Relaxed structures from a DFT study of N on O's site in La2O3 (P-3m1)

They can include metastable forms and reference structures, such as a clean host or a free molecule. Learned potentials proposed many of the starting structures, and made any amorphous part.

A periodic cell (La48NO71, charge +2, net moment 1 μB), relaxed in HSE06:
120
Lattice="0 13.6321 0 11.8057 -6.816 0 0 -6.816 -12.254" pbc="T T T"
O 5.939 -10.204 -12.221
O 7.876 -6.808 -12.233
O 9.807 -3.416 -12.239
O 7.866 -0.006 -12.248
O 11.759 -0.008 -12.221
La 11.775 -11.39 -10.715
La 9.765 -7.975 -10.688
La 5.902 -7.94 -10.745
La 3.968 -4.582 -10.723
La 7.927 -4.552 -10.723
La 11.8 -4.474 -10.7
La 2.061 -1.212 -10.672
La 5.944 -1.124 -10.709
La 9.822 -1.108 -10.74
La 3.952 2.283 -10.721
La 7.825 2.281 -10.712
La 1.956 5.71 -10.745
O 1.957 1.098 -10.153
O 11.804 -9.075 -10.138
O 1.962 -5.653 -10.114
O 5.943 -5.656 -10.089
O 9.887 -5.704 -10.095
O 3.996 -2.303 -10.066
O 7.868 -2.28 -10.074
O 11.801 -2.245 -10.091
O 5.884 1.13 -10.064
O 9.799 1.169 -10.068
O 3.916 4.547 -10.121
O 7.854 -9.094 -10.046
O 11.788 -11.355 -8.318
O 9.827 -7.961 -8.275
O 5.887 -7.935 -8.32
O 3.951 -4.566 -8.303
O 7.928 -4.539 -8.28
O 1.991 -1.185 -8.257
O 5.918 -1.131 -8.266
O 9.83 -1.109 -8.305
O 0.021 2.291 -8.307
O 3.909 2.273 -8.332
O 1.956 5.707 -8.306
O 7.818 2.292 -8.238
La 11.784 -2.256 -7.668
La 1.97 1.105 -7.651
La 3.931 4.549 -7.687
La 1.968 7.987 -7.675
La 11.79 -9.099 -7.641
La 5.946 -5.671 -7.64
La 9.878 -5.689 -7.623
La 3.982 -2.306 -7.608
La 7.888 -2.259 -7.63
La 5.856 1.129 -7.615
La 9.798 1.161 -7.627
La 7.838 4.575 -7.61
O 7.843 -6.817 -6.157
O 5.883 -3.434 -6.152
O 0.02 0.036 -6.168
O 3.922 0.042 -6.156
O 1.968 -3.534 -6.091
O 9.942 -3.345 -6.094
O 7.883 0.005 -6.114
O 9.858 3.403 -6.131
O 1.979 3.479 -6.107
O 5.747 3.496 -6.073
O 0.029 6.807 -6.092
O 3.878 6.779 -6.097
La 1.945 5.701 -4.845
La 9.818 -7.964 -4.633
La 7.845 -4.559 -4.614
La 3.919 -4.547 -4.6
La 11.8 -4.52 -4.606
La 1.969 -1.096 -4.614
La 5.91 -1.111 -4.627
La 9.858 -1.146 -4.588
La 3.912 2.345 -4.583
La 7.868 2.269 -4.631
La 5.829 5.668 -4.581
La 0.025 9.085 -4.591
O 9.822 -5.685 -3.996
O 7.861 -2.283 -3.987
O 3.928 -2.245 -3.99
O 9.835 1.144 -3.959
O 1.967 1.17 -3.958
O 5.891 1.163 -3.985
O 7.844 4.54 -3.995
O 5.878 7.94 -3.962
O 0.009 11.385 -3.985
O 0.108 4.588 -3.804
O 1.987 7.843 -3.798
O 3.745 4.658 -3.748
O 7.851 -4.557 -2.193
O 11.757 -4.628 -2.175
O 1.967 -1.1 -2.174
O 5.907 -1.109 -2.199
O 9.782 -1.142 -2.186
O 3.961 2.274 -2.173
O 7.865 2.274 -2.199
O 11.784 2.335 -2.183
O 5.921 5.663 -2.179
O 9.812 5.666 -2.205
O 3.991 9.181 -2.168
La 9.788 1.167 -1.565
La 9.777 -5.73 -1.535
La 7.824 -2.287 -1.538
La 3.95 -2.187 -1.533
La 5.906 1.145 -1.533
La 1.98 1.174 -1.519
La 7.865 4.537 -1.535
La 11.788 4.599 -1.539
La 5.894 7.932 -1.519
La 11.58 -2.464 -1.443
La 4.04 4.492 -1.389
La 2.022 8.252 -1.443
O 1.026 6.23 -0.692
O 9.809 -3.414 -0.056
N 11.766 0.027 -0.107
O 2.026 3.419 -0.099
O 5.847 3.45 -0.093
O 3.991 6.776 -0.083
O 1.957 10.252 -0.058
O 3.958 0.018 0

A periodic cell (La48NO71, charge +1), relaxed in HSE06:
120
Lattice="0 13.6321 0 11.8057 -6.816 0 0 -6.816 -12.254" pbc="T T T"
O 5.946 -10.208 -12.227
O 7.862 -6.817 -12.246
O 9.809 -3.4 -12.245
O 11.779 -0.024 -12.223
La 9.838 -7.985 -10.708
La 5.922 -7.931 -10.748
La -0.001 -4.596 -10.715
La 3.935 -4.56 -10.724
La 7.93 -4.558 -10.735
La 1.951 -1.144 -10.717
La 5.909 -1.111 -10.71
La 9.822 -1.136 -10.745
La 0.036 2.279 -10.719
La 3.986 2.27 -10.718
La 7.855 2.29 -10.708
La 1.962 5.678 -10.739
O 7.881 -9.082 -10.052
O 1.968 -5.698 -10.076
O 9.891 -5.71 -10.119
O 5.938 -5.648 -10.096
O 0.002 -2.326 -10.066
O 3.951 -2.28 -10.075
O 7.855 -2.288 -10.084
O 11.803 -2.276 -10.093
O 2.017 1.134 -10.077
O 9.811 1.148 -10.072
O 3.937 4.548 -10.116
O 5.926 1.143 -10.032
O 11.795 -11.39 -8.293
O 9.852 -7.959 -8.274
O 5.907 -7.929 -8.321
O 3.943 -4.559 -8.298
O 7.929 -4.547 -8.296
O 5.905 -1.132 -8.262
O 9.824 -1.133 -8.312
O 0.026 2.268 -8.308
O 3.95 2.28 -8.304
O 1.957 5.674 -8.289
O 1.962 -1.16 -8.216
O 7.844 2.304 -8.23
La 11.778 -2.281 -7.681
La 3.954 4.549 -7.685
La 1.972 7.963 -7.666
La 11.8 -9.124 -7.627
La 5.942 -5.662 -7.649
La 9.882 -5.693 -7.628
La 3.951 -2.292 -7.636
La 7.871 -2.272 -7.642
La 1.995 1.123 -7.63
La 5.885 1.131 -7.604
La 9.808 1.138 -7.63
La 7.864 4.586 -7.62
O 7.865 -6.812 -6.158
O 5.896 -3.445 -6.162
O 11.797 -6.756 -6.114
O 1.958 -3.528 -6.093
O 9.926 -3.366 -6.103
O 3.936 0.044 -6.135
O 7.887 0.001 -6.124
O 9.861 3.4 -6.113
O 1.989 3.458 -6.101
O 5.756 3.511 -6.051
O 0.007 6.785 -6.109
O 3.888 6.769 -6.107
La 1.932 5.69 -4.856
La 9.824 -7.947 -4.625
La 3.913 -4.553 -4.598
La 7.843 -4.558 -4.613
La 11.799 -4.532 -4.594
La 9.845 -1.151 -4.606
La 1.965 -1.096 -4.612
La 5.897 -1.111 -4.63
La 3.916 2.347 -4.574
La 7.882 2.276 -4.607
La 5.825 5.662 -4.573
La 0.014 9.092 -4.603
O 9.816 -5.676 -3.973
O 3.925 -2.256 -3.994
O 7.846 -2.283 -3.995
O 9.842 1.133 -3.96
O 1.975 1.166 -3.954
O 5.899 1.164 -3.981
O 7.846 4.546 -3.98
O 5.878 7.936 -3.967
O 0.006 11.389 -3.987
O 0.095 4.596 -3.836
O 1.968 7.839 -3.839
O 3.727 4.666 -3.739
O 11.765 -4.609 -2.169
O 7.855 -4.547 -2.19
O 9.764 -1.15 -2.208
O 1.967 -1.118 -2.179
O 5.892 -1.112 -2.203
O 3.965 2.294 -2.173
O 7.876 2.272 -2.183
O 11.778 2.346 -2.203
O 5.899 5.651 -2.176
O 9.815 5.678 -2.197
O 3.971 9.16 -2.176
La 9.786 -5.71 -1.527
La 11.6 -2.392 -1.457
La 7.817 -2.282 -1.536
La 3.94 -2.211 -1.532
La 5.909 1.147 -1.53
La 9.84 1.131 -1.548
La 1.981 1.17 -1.507
La 7.864 4.537 -1.528
La 11.785 4.598 -1.532
La 5.89 7.933 -1.511
La 1.968 8.193 -1.46
La 4.011 4.505 -1.374
O 1.267 6.088 -0.769
O 5.821 3.461 -0.098
N 0.095 6.758 -0.051
O 9.82 -3.393 -0.035
O 3.951 0.007 -0.011
O 2.041 3.274 -0.033
O 4.111 6.839 -0.021
O 7.872 6.814 -0.005
O 1.947 10.228 -0.042

A periodic cell (La48NO71, net moment 1 μB), relaxed in HSE06:
120
Lattice="0 13.6321 0 11.8057 -6.816 0 0 -6.816 -12.254" pbc="T T T"
O 7.847 -6.809 -12.251
O 5.932 -10.213 -12.242
O 9.814 -3.386 -12.247
O 11.8 -0.021 -12.237
N 11.678 -6.749 -12.09
La 5.918 -7.943 -10.744
La 9.843 -7.945 -10.692
La 0.011 -4.58 -10.723
La 3.927 -4.54 -10.735
La 7.883 -4.542 -10.729
La 1.945 -1.13 -10.706
La 5.894 -1.127 -10.73
La 9.837 -1.142 -10.741
La 0 2.266 -10.698
La 3.975 2.271 -10.726
La 7.868 2.275 -10.726
La 1.968 5.682 -10.74
O 7.867 -9.101 -10.065
O 1.975 -5.697 -10.073
O 5.911 -5.665 -10.089
O 9.824 -5.669 -10.051
O -0.001 -2.326 -10.056
O 3.933 -2.271 -10.065
O 7.861 -2.273 -10.082
O 5.925 1.138 -10.06
O 9.831 1.138 -10.081
O 2.015 1.154 -10.065
O 3.94 4.545 -10.103
O 0.008 4.559 -10.078
O 9.848 -7.95 -8.256
O 5.907 -7.941 -8.31
O 0.001 -4.572 -8.286
O 3.936 -4.548 -8.296
O 7.875 -4.536 -8.283
O 5.9 -1.136 -8.283
O 9.835 -1.138 -8.302
O 0.013 2.27 -8.269
O 3.959 2.282 -8.294
O 7.872 2.278 -8.276
O 1.974 5.673 -8.307
O 1.956 -1.137 -8.22
La 11.804 -2.265 -7.653
La 3.947 4.549 -7.665
La 11.802 -9.118 -7.628
La 5.911 -5.673 -7.647
La 9.843 -5.673 -7.618
La 3.94 -2.281 -7.635
La 7.869 -2.266 -7.643
La 1.992 1.142 -7.632
La 5.908 1.131 -7.626
La 9.83 1.132 -7.638
La 7.866 4.552 -7.633
La 1.976 7.946 -7.645
O 7.859 -6.815 -6.139
O 11.798 -6.78 -6.087
O 1.967 -3.467 -6.115
O 5.881 -3.421 -6.135
O 9.862 -3.393 -6.12
O 3.956 0.03 -6.132
O 7.872 -0.005 -6.141
O 1.995 3.434 -6.118
O 5.881 3.445 -6.11
O 9.851 3.397 -6.129
O 0.012 6.787 -6.125
O 3.921 6.796 -6.127
La 1.972 5.671 -4.715
La 9.843 -7.948 -4.627
La 3.936 -4.542 -4.617
La 7.857 -4.549 -4.616
La 1.965 -1.116 -4.62
La 5.901 -1.125 -4.626
La 9.844 -1.149 -4.618
La 0.002 2.26 -4.617
La 3.944 2.295 -4.61
La 7.882 2.277 -4.614
La 5.894 5.672 -4.611
La 0.01 9.084 -4.616
O 9.821 -5.68 -3.973
O 3.93 -2.256 -3.982
O 7.855 -2.28 -3.982
O 1.988 1.15 -3.97
O 5.915 1.144 -3.97
O 9.84 1.131 -3.98
O 7.876 4.543 -3.971
O 5.897 7.939 -3.971
O 0.008 11.371 -3.982
O 0.035 4.556 -3.916
O 3.896 4.574 -3.897
O 1.972 7.908 -3.914
O 11.792 -4.613 -2.196
O 7.864 -4.545 -2.186
O 1.967 -1.125 -2.185
O 5.904 -1.125 -2.192
O 9.793 -1.146 -2.215
O 3.965 2.283 -2.187
O 7.87 2.278 -2.176
O 11.788 2.314 -2.212
O 5.915 5.658 -2.189
O 9.838 5.675 -2.193
O 3.984 9.14 -2.196
La 9.809 -5.702 -1.526
La 11.667 -2.382 -1.503
La 7.846 -2.28 -1.531
La 3.942 -2.232 -1.53
La 5.915 1.135 -1.523
La 9.836 1.133 -1.538
La 1.987 1.157 -1.52
La 4.003 4.512 -1.49
La 7.883 4.542 -1.523
La 11.802 4.569 -1.531
La 5.898 7.934 -1.521
La 1.993 8.129 -1.503
O 0.993 6.244 -0.597
O 9.853 -3.426 -0.06
O 1.986 10.22 -0.066
O 3.946 0.003 -0.02
O 2.013 3.3 -0.023
O 5.854 3.444 -0.037
O 4.062 6.835 -0.023
O 7.881 6.811 -0.017

A periodic cell (La48NO71, charge +1, net moment 2 μB), relaxed in HSE06:
120
Lattice="0 13.6321 0 11.8057 -6.816 0 0 -6.816 -12.254" pbc="T T T"
O 9.824 -3.434 -12.251
N 0.003 6.811 -12.252
O 9.835 -10.237 -12.247
O 7.87 0.008 -12.244
La 3.913 -4.545 -10.755
La 11.762 -11.276 -10.704
La 5.924 -7.951 -10.736
La 9.832 -7.926 -10.731
La 7.855 -4.554 -10.735
La 11.794 -4.534 -10.745
La 9.752 -1.153 -10.706
La 1.968 -1.119 -10.732
La 5.877 -1.142 -10.734
La 3.95 2.256 -10.73
La 7.863 2.277 -10.727
La 2.05 5.617 -10.722
O 1.894 -5.716 -10.172
O 7.883 -9.082 -10.081
O 11.801 -9.058 -10.068
O 5.884 -5.681 -10.092
O 9.833 -5.669 -10.081
O 3.92 -2.277 -10.082
O 7.841 -2.282 -10.072
O 11.796 -2.217 -10.143
O 5.904 1.126 -10.077
O 9.839 1.129 -10.076
O 1.969 1.152 -10.086
O 3.974 4.523 -10.068
O 11.799 -11.338 -8.296
O 5.915 -7.948 -8.296
O 9.845 -7.934 -8.29
O 3.891 -4.563 -8.337
O 7.857 -4.55 -8.291
O 9.813 -1.151 -8.304
O 1.963 -1.12 -8.284
O 5.885 -1.144 -8.294
O -0.001 2.298 -8.32
O 3.945 2.27 -8.28
O 7.872 2.275 -8.297
O 1.991 5.661 -8.315
La 5.876 -5.68 -7.654
La 11.803 -2.259 -7.656
La 1.948 7.933 -7.662
La 11.802 -9.071 -7.621
La 9.833 -5.661 -7.642
La 3.918 -2.286 -7.647
La 7.844 -2.28 -7.624
La 5.914 1.124 -7.64
La 9.826 1.128 -7.642
La 1.969 1.157 -7.648
La 3.961 4.545 -7.622
La 7.885 4.552 -7.637
O 0.009 6.795 -6.163
O 3.925 6.819 -6.152
O 7.883 -6.82 -6.103
O 11.797 -6.794 -6.092
O 1.969 -3.42 -6.132
O 5.882 -3.429 -6.149
O 9.849 -3.41 -6.129
O 3.939 0.002 -6.105
O 7.867 -0.001 -6.15
O 1.96 3.409 -6.125
O 5.925 3.428 -6.106
O 9.839 3.419 -6.124
La 9.86 -7.933 -4.592
La 3.923 -4.552 -4.618
La 7.847 -4.546 -4.632
La 9.839 -1.158 -4.607
La 1.982 -1.128 -4.613
La 5.894 -1.124 -4.615
La 0.004 2.258 -4.6
La 3.962 2.279 -4.63
La 7.889 2.285 -4.607
La 1.974 5.661 -4.612
La 5.931 5.679 -4.601
La 0.005 9.07 -4.634
O 3.935 -2.275 -3.958
O 7.863 -2.27 -3.975
O 5.922 1.144 -3.961
O 9.844 1.119 -3.971
O 3.95 4.55 -3.963
O 1.963 7.933 -3.964
O 5.892 7.947 -3.959
O 0.009 11.338 -3.96
O 9.817 -5.661 -3.939
O 1.994 1.15 -3.949
O 0.003 4.518 -3.934
O 7.916 4.563 -3.917
O 7.834 -4.524 -2.186
O 9.839 -1.153 -2.168
O 1.968 -1.129 -2.179
O 5.904 -1.127 -2.179
O 3.966 2.281 -2.18
O 7.887 2.277 -2.172
O 1.974 5.668 -2.174
O 5.923 5.68 -2.163
O 0.006 9.057 -2.186
O 3.925 9.082 -2.174
O 0.011 2.216 -2.11
O 9.914 5.716 -2.085
La 0.045 11.276 -1.551
La 9.758 -5.618 -1.533
La 3.945 -2.277 -1.527
La 7.858 -2.257 -1.524
La 5.93 1.141 -1.52
La 9.838 1.118 -1.522
La 2.055 1.153 -1.548
La 0.013 4.533 -1.51
La 7.895 4.545 -1.499
La 3.952 4.554 -1.519
La 1.976 7.926 -1.523
La 5.883 7.951 -1.518
O 5.904 -3.408 -0.001
O 3.939 -0.01 -0.011
O 7.87 0.001 -0.002
O 1.983 3.436 -0.003
O 5.904 3.408 0.001
O 0.001 6.816 0
O 3.938 6.814 0
O 1.973 10.235 -0.008

A periodic cell (La48NO71, net moment 1 μB), relaxed in HSE06:
120
Lattice="0 13.6321 0 11.8057 -6.816 0 0 -6.816 -12.254" pbc="T T T"
O 3.938 -0.012 -12.251
O 4.007 -6.779 -12.23
O 7.871 -6.806 -12.246
O 5.914 -3.416 -12.246
O 11.695 0.073 -12.202
O 1.976 3.275 -12.197
La 1.976 5.679 -10.777
La 11.786 -11.372 -10.732
La 5.902 -7.936 -10.735
La 9.835 -7.944 -10.737
La 3.948 -4.556 -10.734
La 7.865 -4.544 -10.73
La 1.967 -1.152 -10.729
La 5.906 -1.14 -10.737
La 9.849 -1.104 -10.736
La 0.031 2.263 -10.735
La 3.916 2.254 -10.731
La 7.86 2.278 -10.728
O 7.868 -9.083 -10.084
O 11.798 -9.088 -10.083
O 1.968 -5.692 -10.107
O 5.919 -5.672 -10.061
O 9.84 -5.666 -10.092
O 3.938 -2.28 -10.086
O 7.883 -2.273 -10.094
O 1.97 1.1 -10.051
O 5.903 1.13 -10.08
O 0.012 4.55 -10.111
O 3.932 4.544 -10.109
O 9.812 1.155 -10.049
O 5.896 -7.95 -8.298
O 9.837 -7.941 -8.302
O 0.004 -4.55 -8.293
O 3.932 -4.552 -8.297
O 7.874 -4.538 -8.292
O 1.968 -1.157 -8.289
O 5.908 -1.142 -8.303
O 9.848 -1.13 -8.297
O 0.011 2.274 -8.295
O 3.93 2.272 -8.294
O 7.857 2.282 -8.285
O 1.973 5.676 -8.327
La 0.009 4.548 -7.657
La 3.931 4.543 -7.655
La 1.968 7.937 -7.654
La 11.797 -9.093 -7.647
La 5.905 -5.68 -7.633
La 9.842 -5.671 -7.649
La 3.941 -2.279 -7.644
La 7.88 -2.265 -7.649
La 1.971 1.119 -7.633
La 5.899 1.132 -7.643
La 9.829 1.145 -7.632
La 7.869 4.552 -7.643
O 7.869 -6.816 -6.135
O 1.971 -3.407 -6.104
O 5.89 -3.406 -6.124
O 9.847 -3.404 -6.134
O 0.009 -0.007 -6.124
O 3.939 -0.008 -6.135
O 7.87 -0.002 -6.138
O 1.969 3.416 -6.12
O 5.895 3.414 -6.119
O 9.84 3.416 -6.141
O 0.02 6.806 -6.132
O 3.926 6.809 -6.133
La 9.841 -7.948 -4.613
La 3.933 -4.541 -4.611
La 7.872 -4.544 -4.615
La 1.955 -1.15 -4.615
La 5.901 -1.138 -4.609
La 9.842 -1.138 -4.618
La 0.005 2.276 -4.614
La 3.937 2.275 -4.608
La 7.867 2.273 -4.611
La 1.969 5.679 -4.611
La 5.901 5.674 -4.615
La 0.012 9.087 -4.612
O 9.843 -5.675 -3.969
O 7.875 -2.272 -3.964
O 11.804 -2.269 -3.956
O 5.902 1.134 -3.959
O 9.839 1.137 -3.971
O 3.938 4.545 -3.951
O 7.872 4.542 -3.962
O 5.906 7.947 -3.966
O 1.973 7.951 -3.956
O 3.936 -2.263 -3.934
O 1.976 1.13 -3.943
O 11.798 4.539 -3.948
O 7.869 -4.542 -2.183
O 11.801 -4.525 -2.18
O 5.915 -1.142 -2.17
O 9.837 -1.129 -2.177
O 3.937 2.282 -2.169
O 7.874 2.273 -2.174
O 1.969 5.675 -2.169
O 5.909 5.675 -2.173
O 9.831 5.684 -2.183
O -0.001 9.08 -2.182
O 3.951 9.073 -2.176
N 1.918 -1.17 -2.044
La 9.838 -5.679 -1.517
La 3.996 -2.33 -1.495
La 7.882 -2.276 -1.521
La 11.802 -2.256 -1.516
La 5.899 1.132 -1.513
La 9.838 1.139 -1.526
La 1.948 1.215 -1.5
La 7.875 4.542 -1.522
La 11.76 4.517 -1.496
La 3.939 4.554 -1.516
La 5.919 7.941 -1.52
La 1.969 7.95 -1.513
O 9.89 3.438 -0.069
O 5.895 -3.415 -0.025
O 9.826 -3.404 -0.005
O 1.956 3.396 -0.019
O 0.004 6.812 -0.003
O 7.873 6.829 -0.006

A periodic cell (La48NO71, charge -1), relaxed in HSE06:
120
Lattice="0 13.6321 0 11.8057 -6.816 0 0 -6.816 -12.254" pbc="T T T"
La 9.839 -7.965 -10.739
La 5.89 -7.949 -10.737
La 0.001 -4.591 -10.749
La 3.946 -4.541 -10.732
La 7.884 -4.539 -10.738
La 1.968 -1.149 -10.739
La 5.917 -1.133 -10.737
La 9.882 -1.109 -10.748
La 0.001 2.265 -10.733
La 3.923 2.277 -10.738
La 7.862 2.275 -10.732
La 1.925 5.707 -10.748
O 7.861 -9.088 -10.078
O 5.912 -5.677 -10.078
O 9.844 -5.689 -10.076
O 0.001 -2.265 -10.079
O 3.946 -2.272 -10.078
O 7.87 -2.276 -10.08
O 1.964 1.127 -10.076
O 5.896 1.139 -10.078
O 3.937 4.54 -10.081
O 1.998 -5.661 -10.047
O 9.809 1.156 -10.046
O 0.001 4.513 -10.046
O 9.832 -7.963 -8.297
O 5.894 -7.949 -8.295
O 0.001 -4.553 -8.276
O 3.955 -4.538 -8.284
O 7.882 -4.545 -8.297
O 1.976 -1.147 -8.298
O 5.913 -1.133 -8.295
O 9.85 -1.125 -8.273
O 0.001 2.259 -8.285
O 3.925 2.271 -8.297
O 7.852 2.278 -8.283
O 1.957 5.691 -8.273
La 0.001 -2.275 -7.653
La 7.884 -2.272 -7.653
La 3.923 4.544 -7.653
La 5.917 -5.678 -7.641
La 9.844 -5.693 -7.641
La 3.947 -2.27 -7.643
La 1.963 1.123 -7.641
La 5.89 1.138 -7.641
La 9.832 1.147 -7.634
La 0.001 4.537 -7.636
La 7.861 4.547 -7.642
La 1.976 7.963 -7.635
O 0.001 -0.014 -6.163
O 7.865 -6.822 -6.142
O 1.984 -3.408 -6.127
O 5.923 -3.408 -6.127
O 9.84 -3.408 -6.127
O 3.942 -0.006 -6.142
O 7.865 0.004 -6.114
O 1.968 3.409 -6.127
O 5.884 3.408 -6.127
O 9.824 3.408 -6.127
O 0.002 6.828 -6.092
O 3.942 6.82 -6.114
La 9.832 -7.964 -4.62
La 3.947 -4.547 -4.612
La 7.884 -4.544 -4.602
La 1.976 -1.148 -4.62
La 5.917 -1.139 -4.614
La 9.844 -1.124 -4.614
La 0.001 2.279 -4.619
La 3.924 2.272 -4.602
La 7.861 2.269 -4.612
La 1.963 5.692 -4.614
La 5.89 5.677 -4.614
La 0.001 9.091 -4.601
O 9.851 -5.691 -3.983
O 3.955 -2.279 -3.97
O 7.883 -2.272 -3.957
O 1.957 1.125 -3.982
O 5.894 1.132 -3.961
O 9.832 1.146 -3.958
O 3.925 4.544 -3.957
O 7.852 4.537 -3.971
O 0.001 4.556 -3.968
O 5.913 7.948 -3.961
O 1.976 7.962 -3.957
O 0.001 11.369 -3.978
O 7.871 -4.541 -2.175
O 1.998 -1.156 -2.207
O 5.912 -1.14 -2.176
O 9.844 -1.127 -2.178
O 0.001 2.303 -2.209
O 3.937 2.275 -2.175
O 7.861 2.271 -2.177
O 1.964 5.689 -2.177
O 5.896 5.676 -2.176
O 9.809 5.66 -2.208
O 0.001 9.081 -2.176
O 3.946 9.087 -2.177
La 9.882 -5.707 -1.507
La 3.946 -2.276 -1.523
La 7.884 -2.278 -1.517
La 1.925 1.109 -1.507
La 5.89 1.133 -1.518
La 9.839 1.149 -1.516
La 3.923 4.538 -1.516
La 7.862 4.54 -1.523
La 0.001 4.551 -1.521
La 5.917 7.949 -1.518
La 1.968 7.965 -1.516
La 0.001 11.406 -1.506
O 5.904 -3.409 -0.001
O 9.827 -3.382 -0.001
N 0 0 0
O 3.964 0 0
O 7.875 0 0
O 1.98 3.434 -0.001
O 5.904 3.407 -0.001
O 9.827 3.381 -0.001
O 0 6.817 0
O 3.933 6.816 0
O 7.844 6.817 0
O 1.98 10.197 0
